PBEsol run on BaPtSi, film, in (001) orientation,, thickness: approx. 10 Å, indexing: ordered cell, substitution: Ga for outermost Pt finished: workfunction = 3.09 eV
optB88-vdW run on trigonal TiSSe (P3m1), two-dimensional crystal, 5 ML (remark: doubtful) finished: workfunction = 5.59 eV
PBEsol run on monoclinic ordered In₀.₈Al₀.₂N (110) (C2/m), t_film = 12.1 Å finished: workfunction = 4.76 eV
PW91 run on ε-Cu3Sb (Pmmn), (100) surface, 4.3 Å film finished: workfunction = 4.16 eV
r2SCAN run on hexagonal BaSi₂ (112̄0) (P6/mmm), t_film = 8.2 Å finished: workfunction = 3.14 eV
PBE run on Pt, film, in (001) orientation,, approx. thickness 10 Å, Rh instead of the outermost Pt finished: workfunction = 5.16 eV
PBE run on Heusler TiCo₂Sn (110), t_film = 6.5 Å finished: workfunction = 4.32 eV
PBE run on trigonal HfTiTaN₃ (112̄0) (P3m1), t_film = 6.1 Å finished: workfunction = 2.93 eV
r2SCAN run on C16 Al₂Cu (100), t_film = 6.1 Å finished: workfunction = 4.69 eV
PBEsol run on orthorhombic ordered Zr₁.₅Ti₀.₅N (010) (Amm2), t_film = 15.4 Å finished: workfunction = 3.39 eV
PBE run on AgCuS2 (P21/c), (010) surface, 9.5 Å film finished: workfunction = 5.52 eV
vdW-DF-C09 run on L11 PtCu (101̄0) (R3̄m), t_film = 6.3 Å finished: workfunction = 5.28 eV